DFT results

Calculations on an In atom (bonded to 5 O; to 6 O without the defect; 2.48 Å from the defect) at interstitial H (charge -1; as a hydroxyl; nearest metals Zn at 2.3 Å, Ga at 2.3 Å, In at 2.5 Å, Ga at 2.8 Å and In at 2.8 Å) in amorphous InGaZnO4 (cooled at 3 K/ps) with r²SCAN (remark: such values missed their lab check, which had only other elements; a learned potential made the glass; it may ionize in a larger cell; metals trap two of the electrons, and in HSE06 such forms are almost never as stable as charge +1) yield an indium-115 quadrupolar coupling C_Q of -139 MHz and an EFG tensor asymmetry of 0.37.